Calculated properties

Task: estimate the DFT (r2SCAN) result for Eu2BaSi3O10 [P2_1/m].
Answer: Js 0.63 T